At the BEEF-vdW level, chalcopyrite silver aluminum sulfide (space group No. 122) (+2% equibiaxial strain in (100), other strain components zero) shows an E_strained − E_unstrained of 6.367 meV per atom and a mean in-plane stress (negative in compression) of 2.307 GPa. At the GGA-PBEsol level, cubic calcium hydride (space group No. 225) (+1% equibiaxial strain in (001), other strain components zero) shows an E_strained − E_unstrained of 0.722 meV per atom and a mean in-plane stress (negative in compression) of 1.129 GPa. According to PET-OMat-S (machine-learned potential), Ba2LaCoO6 (space group Fm-3m) (+2% biaxial strain in the (001) plane) has an E_strained − E_unstrained of 5.106 meV per atom and a mean in-plane stress (negative in compression) of 2.796 GPa. According to r²SCAN, monoclinic ordered SnS0.25Se0.75 (space group No. 12) (under uniaxial strain of -2.4% in the [001] direction) has an E_strained − E_unstrained of 2.982 meV per atom and a uniaxial stress σ (positive in tension) of -1.375 GPa. According to PET-OMat-S (machine-learned potential), SrFeBi2O6 (space group R3) (+3% uniaxial strain along [0001], other dimensions held) has an E_strained − E_unstrained of 5.277 meV per atom and a uniaxial stress σ (positive in tension) of 3.634 GPa. At the GGA-PBEsol level, monoclinic Ag7Al3 (space group No. 12) (shear strain of +2.25% between the [001] and [010] directions) shows an E_strained − E_unstrained of 1.602 meV per atom and a stress in shear of 1.399 GPa. According to PET-MAD-S 1.6+D3(BJ) (machine-learned potential), trigonal Hg3Be5S7Se (space group No. 156) (biaxial ε∥ = +1.6%, (10-10) plane) has an E_strained − E_unstrained of 4.422 meV per atom and a mean in-plane stress (negative in compression) of 2.421 GPa. According to Stillinger-Weber (force field), tetragonal CdHg2ZnTe4 (space group No. 82) (+1.6% equibiaxial strain in (001), other strain components zero) has an E_strained − E_unstrained of 5.016 meV per atom and a mean in-plane stress (negative in compression) of 1.514 GPa. At the PET-OMat-S+D3(BJ) (machine-learned potential) level, delafossite copper indium oxide (space group No. 166) (shear strain of +3.38% between the [0001] and [11-20] directions) shows an E_strained − E_unstrained of 1.069 meV per atom and a stress in shear of 0.723 GPa. According to r²SCAN, tetragonal BaSr3Zr4O12 (space group No. 111) (biaxial ε∥ = -0.5%, (001) plane) has an E_strained − E_unstrained of 0.768 meV per atom and a mean in-plane stress (negative in compression) of -1.485 GPa. At the PET-OMat-S+D3(BJ) (machine-learned potential) level, low cristobalite (silica) (shear strain of +2.25% between the [001] and [100] directions) shows an E_strained − E_unstrained of 1.492 meV per atom and a stress in shear of 1.533 GPa. According to GGA-PBEsol, trigonal ScGaAlN3 (space group No. 156) (shear strain of +5.4% between the [0001] and [11-20] directions) has an E_strained − E_unstrained of 10.36 meV per atom and a stress in shear of 6.287 GPa. At the PET-OMat-S (machine-learned potential) level, TiZrO4 (space group C2/m) (-3% uniaxial strain along [001]) shows an E_strained − E_unstrained of 6.067 meV per atom and a uniaxial stress σ (positive in tension) of -4.681 GPa. According to MACE-MPA-0 (machine-learned potential), monoclinic FeCo6Ga3 (space group No. 11) (under uniaxial strain of +3% in the [100] direction) has an E_strained − E_unstrained of 6.332 meV per atom and a uniaxial stress σ (positive in tension) of 5.539 GPa. According to EAM (force field), TiAl3-type TaPd3 (biaxial ε∥ = -0.5%, (110) plane) has an E_strained − E_unstrained of 0.808 meV per atom and a mean in-plane stress (negative in compression) of -1.666 GPa. According to rigid-ion Morse (force field), orthorhombic barium dititanate (space group No. 62) (under uniaxial strain of +1.6% in the [010] direction) has an E_strained − E_unstrained of 1.428 meV per atom and a uniaxial stress σ (positive in tension) of 2.031 GPa.